Computed values

HSE06 (relaxed in HSE06) gives an O vacancy holding one H in amorphous In-Y oxide (In:Y = 5:1) (site mean) (remark: a learned potential made the glass; not checked against measurements) a ΔE_fill per H from H2 gas, empty vacancy q = +2, filled vacancy q = +1, EF at CBM (negative = energetically favourable) of -0.14 eV.